According to r2SCAN+rVV10, CH3F/H/Si0.5Ge0.5(100)-(2×1) with 1 ML H, i.e. one H per surface dimer atom (coverage 0.82 per nm², intact) (remark: one random arrangement of the alloy) has a shortest nonbonded distance from F of the adsorbed species to Ge of the substrate surface of 3.17 Å, a largest Δr(C–F) upon adsorption of 0.009 Å and a largest Δr(C–H) upon adsorption of -0.001 Å.